Computed values

Compound, Space group, System, experimental value, Method, Result
beta-MoGe2, I4/mmm, -, "a = 3.313, c = 8.195 Å (β, X-ray diffraction), density = 8.91 g/cm³ (β, MoSi2 type, calculated from X-ray cell)", r2SCAN, unit cell dimension a 3.320 Å; c-axis lattice parameter 8.192 Å; density 8.872 g/cm3; ⟨dNN⟩ 2.665 Å; d_min(Mo–first shell) 2.696 Å; maximum first-shell Mo–neighbour separation r_max 2.771 Å
cubic BaAlBr₆, No. 225, -, -, r2SCAN, unit cell dimension a 11.31 Å; density 2.951 g/cm3; ⟨dNN⟩ 2.565 Å; d_min(Br–first shell) 2.477 Å; maximum first-shell Br–neighbour separation r_max 2.477 Å
ZrPd2In, P4/mmm, -, -, r2SCAN, unit cell dimension a 3.405 Å; c-axis lattice parameter 6.346 Å; density 9.453 g/cm3; ⟨dNN⟩ 2.853 Å
TaNb2WSe8, Imm2, -, -, r²SCAN+rVV10, unit cell dimension a 3.426 Å; b-axis lattice constant 25.57 Å; c-axis lattice parameter 5.942 Å; density 7.545 g/cm3; ⟨dNN⟩ 2.575 Å
WMoSTe3, P3m1, -, -, r²SCAN+rVV10, unit cell dimension a 3.446 Å; c-axis lattice parameter 27.65 Å; density 8.112 g/cm3; ⟨dNN⟩ 2.627 Å
cubic BaInO₃, No. 221, -, -, r2SCAN, unit cell dimension a 4.223 Å; density 6.616 g/cm3; ⟨dNN⟩ 2.287 Å
Fe2Co3Pt, P-3m1, -1.2% uniaxial strain along [0001], -, PBEsol, unit cell dimension a 4.016 Å; c-axis lattice parameter 4.951 Å; density 11.61 g/cm3; ⟨dNN⟩ 2.394 Å; d_min(Co–first shell) 2.353 Å; maximum first-shell Co–neighbour separation r_max 2.709 Å
Ga2Al8P4Sb5As, C2, -1% biaxial strain in the (001) plane, -, HSE06, unit cell dimension a 5.767 Å; b-axis lattice constant 28.94 Å; c-axis lattice parameter 5.879 Å; density 3.936 g/cm3; ⟨dNN⟩ 2.471 Å; d_min(Ga–first shell) 2.430 Å